Calculated properties

r2SCAN predicts that BaLa2Zn2 (Cmmm) (on the lattice of BaCa2Zn2) has a near-Fermi-level density of states (DOS, window half-width ≈ 0.2 eV) of 1.525 states/eV per atom. PBEsol gives trigonal CsScHgBr<sub>6</sub> (P312) (P = 1 GPa) a direction-averaged optical dielectric constant of 3.856, a direction-averaged n(0) of 1.964 and a n<sub>e</sub> − n<sub>o</sub> of -0.230. PET-OMAD-S (machine-learned potential) predicts that InCuHfSe3 (Cmcm) has an E<sub>form</sub> of -0.81 eV/atom. r2SCAN gives monoclinic Nb<sub>2</sub>WO<sub>8</sub> (Cm) (remark: without LO-TO splitting) a maximum zone-center phonon frequency (no LO-TO splitting) of 984 cm-1.